Simulation summary

Calculations on a Ge vacancy near the SiO2/Si0.75Ge0.25(110) interface (Si0.75Ge0.25 strained to Si) (8.7 Å from interface 1 on the Si0.75Ge0.25 side, at a site with 2 Ge and 2 Si nearest neighbours) with r²SCAN (remark: one site in one model; the same calculation in HSE06 missed its lab check) yield an Et − Ev (0/-1), Si0.75Ge0.25 of 0.25 eV. With TASK, we obtain for Pt on Si's site near the interface of pseudomorphic Si0.75Ge0.25 on Si(001) (depth 1.9 Å in Si (interface 1), site coordinated by 4 Si) (remark: one site in one model; one charge is only metastable) an Et − Ev (+2/+1), Si0.75Ge0.25 of -0.24 eV, an Et − Ev (+1/0), Si0.75Ge0.25 of -0.06 eV and an Et − Ev (-1/-2), Si0.75Ge0.25 of 0.88 eV. With r²SCAN, we obtain for the near-interface S_Si centre in HfO2/SiO2/Si0.75Ge0.25(001) with Si0.75Ge0.25 strained to Si (interface 1 (upper (001) face of Si0.75Ge0.25 under SiO2), 2.5 Å into Si0.75Ge0.25) (remark: one site in one model; includes a wider rearrangement of the stack; the same calculation in HSE06 missed its lab check) an Et − Ev (+1/0), Si0.75Ge0.25 of 0.45 eV.